First-principles data

AK13 gives triclinic C₆H₆AlIO₂ (No. 2) (at a pressure of 1 GPa) (remark: doubtful) an electron effective mass of 5.66 m_e.

GGA-PBEsol gives NaAlSe2 (I-42d) an electron effective mass of 0.22 m_e.

GGA-PBEsol gives monoclinic ordered LiSr₀.₅Ca₀.₅MgSiN₃ (No. 5) an electron effective mass of 0.38 m_e.

optB88-vdW predicts that rhombohedral thallium gallium fluoride TlGaF₆ (No. 148) has an electron effective mass of 0.63 m_e.

WC predicts that a two-dimensional crystal of lead iodide PbI₂ (isotropic in-plane strain of +1%) has an electron effective mass of 0.26 m_e.

r²SCAN gives monoclinic Ga₆PAs₅ (No. 5) (+3% [100] uniaxial strain) an electron effective mass of 0.06 m_e.

GGA-PBEsol gives In6AlGaP8 (Amm2) an electron effective mass of 0.08 m_e.

r2SCAN+D3(BJ) gives C4Cl3CoO4Ge (R3) (on the lattice of C4Cl3CoO4Sn) an electron effective mass of 2.78 m_e.